{"compound": "GeI3Na", "space_group": "P2_1/m, monoclinic", "method": "r2SCAN+rVV10", "quadrupole coupling size (Ge) [MHz]": 5.17, "highest NQR line (Ge) [MHz]": 0.854}